monoclinic Pt3S2Se2Te2 (space group Cm), (010) surface plane, 5.8 Å film by SG4 (remark: doubtful) => vacuum work function 4.90 eV
rhombohedral intermetallic Co2AuSn4 (space group R-3m), (10-11) surface plane, 10.7 Å film by hybrid DFT (HSE06) => vacuum work function 4.42 eV
SrMgZn, (001) film, about 8 Å thick (on the ordered crystal's own axes), with Ba for the outermost Sr by DFT-PBEsol => vacuum work function 2.09 eV
orthorhombic Nb5Te (niobium telluride) (space group Cmmm), (010) surface plane, 6.9 Å film by DFT (r2SCAN) => vacuum work function 4.77 eV
intermetallic ScZr8, slab cut parallel to the (10-10) plane, about 7 Å thick ({11-20} on the underlying hexagonal axes), with Ta for the outermost Zr by DFT (r2SCAN) => vacuum work function 4.59 eV
tetragonal intermetallic Ca2Pd2Bi (space group P4/mbm), (100) surface plane, 7.8 Å film by DFT-PBEsol => vacuum work function 2.92 eV
orthorhombic VNiGe (vanadium nickel germanide) (space group Pnma), (001) surface plane, 10.5 Å film by DFT-PBEsol => vacuum work function 4.47 eV
orthorhombic Rh3GeBi2 (space group Cmc2_1), (010) surface plane, 10.1 Å film by optB88-vdW => vacuum work function 4.64 eV
monoclinic Ta2Se3 (tantalum selenide) (space group P2_1/m), (010) surface plane, 6.7 Å film by DFT (r2SCAN) => vacuum work function 4.82 eV
monoclinic intermetallic Pd8Cu2In (space group C2/m), (100) surface plane, 13.2 Å film by rev-vdW-DF2 => vacuum work function 5.02 eV
cubic intermetallic TiRuRhAl (space group F-43m), (110) surface plane, 4.3 Å film by WC => vacuum work function 4.70 eV
tetragonal intermetallic CoPt2Pd (space group P4/mmm), (110) surface plane, 3.8 Å film by DFT-PBEsol => vacuum work function 5.42 eV
tetragonal intermetallic FeNi5 (space group P4/mmm), (110) surface plane, 6.9 Å film by DFT (LDA) => vacuum work function 4.81 eV
InGa4Bi (space group P6/mmm), (11-20) surface, 9.5 Å film by DFT-PBEsol => vacuum work function 4.06 eV
CoCuSn6 (space group R-3), (10-10) surface, 8.8 Å film by hybrid DFT (HSE06) => vacuum work function 4.18 eV
tetragonal intermetallic CaRuSn (space group P4/nmm), (100) surface plane, 13.5 Å film by r2SCAN+rVV10 => vacuum work function 3.67 eV
tetragonal La4Zn2O (lanthanum zinc oxide) (space group I4/mmm), (001) surface plane, 7.3 Å film by GAM => vacuum work function 2.22 eV
rhombohedral ZrTiNi2Ge2 (zirconium titanium nickel germanide) (space group R3m), (11-20) surface plane, 6.0 Å film by DFT-PBEsol => vacuum work function 4.14 eV
tetragonal Sr4Au2N (strontium gold nitride) (space group I4/mmm), (100) surface plane, 10.1 Å film by rev-vdW-DF2 => vacuum work function 2.55 eV
hexagonal intermetallic Cu5In (space group P-62m), (10-10) surface plane, 4.0 Å film by HISS => vacuum work function 4.20 eV
cubic MgPtAs (magnesium platinum arsenide) (space group F-43m), (110) surface plane, 12.8 Å film by vdW-DF-cx => vacuum work function 4.32 eV
monoclinic intermetallic Co3PtPd2 (space group C2/m), (100) surface plane, 10.9 Å film by HSE12s => vacuum work function 4.33 eV
orthorhombic CsVSe3 (cesium vanadium selenide) (space group C222_1), (110) surface plane, 12.9 Å film by DFT (LDA) => vacuum work function 3.86 eV
ZrPd5Ag2 (space group I4/mmm), (100) surface, 6.0 Å film by HSE12 => vacuum work function 4.46 eV